- O_i near the o-HfO₂(100)/a-SiO₂ interface, 1.3 Å into the amorphous SiO2 from interface 1, bonded to 1 O + 1 Si at charge 0, bonded to 1 Hf + 1 Si at charge -2: HSE06 (remark: one site in one model; a metastable level; this method missed its lab check) E(-1/-2) − E_V, with E_V of amorphous SiO₂ 2.08 eV, trap depth below the conduction band of amorphous SiO₂, -1/-2 transition 5.40 eV
- interstitial H near the a-SiO₂/a-InGaZnO₄ interface (model 2), host a-SiO₂, depth from interface 2: 5.0 Å, bonded neighbors: 1 O at q = +1, 1 Si at q = -1: HSE06 (remark: one site in one model; one charge is only metastable; this method missed its lab check) E(+1/-1) − E_V, with E_V of amorphous SiO₂ 4.55 eV, trap depth below the conduction band of amorphous SiO₂, +1/-1 transition 2.92 eV
- oxygen interstitial close to the SiO₂/Si₃N₄ interface, 0.5 Å deep in the amorphous Si₃N₄ measured from interface #1, number of Si bonds 2 for charge +1 e and 2 for charge -2 e: HSE06 (remark: one site in one model; the defect moves or rebonds away from this site; its depth differs with its charge; this method missed its lab check) E(-1/-2) − E_V, with E_V of amorphous SiO₂ 4.27 eV, trap depth below the conduction band of amorphous SiO₂, -1/-2 transition 3.21 eV
- vacant O site near the interface of SiO₂ on both polar faces of GaN, amorphous SiO₂ on GaN(0001̄) (N face), interface no. 2, 5.9 Å from the interface into the SiO₂, site with 2 Si nearest neighbours: HSE06 (remark: one site in one model; a metastable level; includes a wider rearrangement of the stack; not converged with the cell's size; this method missed its lab check) E(+1/0) − E_V, with E_V of amorphous SiO₂ 2.84 eV, trap depth below the conduction band of amorphous SiO₂, +1/0 transition 4.63 eV
- SiO2 on Si(110), Si dangling bond (backed by three Si, a centre of the Pb family) near the interface, 1.0 Å into the Si from interface 1: HSE06 (remark: one site in one model; this method failed its lab check) E(0/-1) − E_V, with E_V of amorphous SiO₂ 4.46 eV, trap depth below the conduction band of amorphous SiO₂, 0/-1 transition 3.01 eV
- an O vacancy near the interface of nitrided SiO2 on the polar faces of 4H-SiC, 0.6 Å into the amorphous SiO2 from interface 2, the C face, (000-1), of 4H-SiC against nitrided SiO2, at a site bonded to 1 C + 1 Si: HSE06 (remark: one site in one model; one charge is only metastable; this method missed its lab check) E(0/-2) − E_V, with E_V of amorphous SiO₂ 6.68 eV, trap depth below the conduction band of amorphous SiO₂, 0/-2 transition 0.79 eV, (-1/-2) charge transition level above the VBM of 4H-SiC 3.64 eV, (-1/-2) level below E_C of 4H-SiC -0.51 eV, E(-1/-2) − E_V, with E_V of amorphous SiO₂ 5.92 eV, trap depth below the conduction band of amorphous SiO₂, -1/-2 transition 1.56 eV
- V_O near the a-Hf₀.₅Zr₀.₅O₂/a-SiO₂ interface, 5.6 Å from interface 1 in a-Hf₀.₅Zr₀.₅O₂, coordinated by 3 Zr: HSE06 (remark: one site in one model; the glass itself may hold the carrier; not converged with the cell's size; this method missed its lab check) E(-1/-2) − E_V, with E_V of amorphous SiO₂ 5.45 eV, trap depth below the conduction band of amorphous SiO₂, -1/-2 transition 2.02 eV
- O3≡Si• dangling bond near the SiO₂/Si₀.₇₅Ge₀.₂₅(001) interface, with the Si₀.₇₅Ge₀.₂₅ pseudomorphically strained to Si, 3.6 Å into the a-SiO₂ from interface 2: HSE06 (remark: one site in one model; one charge is only metastable; this method missed its lab check) E(0/-1) − E_V, with E_V of amorphous SiO₂ 5.77 eV, trap depth below the conduction band of amorphous SiO₂, 0/-1 transition 1.70 eV